Computed values

1. amorphous InGaZnO4, O atom (bonded to 1 In, 1 Ga and 1 Zn; 2.80 Å from the defect) at an O vacancy holding one H (charge -1; as H on metal; the missing O was bonded to 1 In, 1 Ga and 1 Zn; nearest metals Ga at 1.4 Å, In at 1.7 Å, Zn at 2.2 Å, Zn at 3.3 Å and In at 3.5 Å): HSE06 on r2SCAN geometries (remark: such values missed their lab check; a learned potential made the glass; metals trap two of the electrons, and in HSE06 such forms are almost never as stable as charge +1) C_Q(¹⁷O) 5.09 MHz